First-principles data

monoclinic HfO2, Sn-W pair (Sn_Hf–W_Hf), charge -2, spin 1, about C1 symmetry, nucleus: W with 7 O at 1.97 to 2.21 Å, part of the defect and with the most spin; PBEsol on HSE06 geometries (remark: transition-metal guests' couplings missed their lab check; the orbital term is left out, and may be large; the isotropic part lacks core polarization); axial ¹⁸³W hyperfine coupling b (A∥ = a + 2b): -9.28 MHz
ZrHfO4 (Pc), W-Y pair (W_Hf–Y_Hf), polar orthorhombic phase, Hf and Zr in alternate (001) planes, charge -1, spin 1, about C1 symmetry, nucleus: W with 7 O at 2.03 to 2.29 Å, part of the defect and with the most spin; HSE06 hybrid DFT (remark: transition-metal guests' couplings missed their lab check; the orbital term is left out, and may be large; the isotropic part lacks core polarization; in a test radical the isotropic part was over 25% off the all-electron value); axial ¹⁸³W hyperfine coupling b (A∥ = a + 2b): 9.44 MHz